Simulation summary

When a two-dimensional crystal of ordered W0.5Mo0.5Te2 (in-plane strain εxx = εyy = +0.8%) is calculated with HSE06, the CBM depth below vacuum is 3.7 eV.
When the (11-20) surface of HgMg3S3Se (space group P3m1) (6.2 Å film) is calculated with PBE, the CBM depth below vacuum is 3.8 eV.
We ran PBEsol on an Al1 As6 Ga1 In4(0 1 0) slab (space group No. 8) (slab thickness = 18.9 Å) and found that its CBM depth below vacuum is 4.3 eV.
We ran LDA on an ordered Si0.5Ge0.25Sn0.25(1 0 0) slab (space group No. 51) (hydrogen-terminated film, 6.0 Å thick) and found that its CBM depth below vacuum is 3.9 eV.